| Compound | Space group | Method | Incompressibility [GPa] |
|---|---|---|---|
| Be2GeSiN4 | C2221 | r2SCAN | 211 |
| Mn2LaKO6 | Fm-3m, No. 225 | r2SCAN+U | 197 |